Calculated properties

Q: What does r2SCAN meta-GGA give for Rb2VBr5 (space group I4mm) (-1.6% uniaxial strain along [001])?
A: The mean strain normal to the load axis is 0.618 %.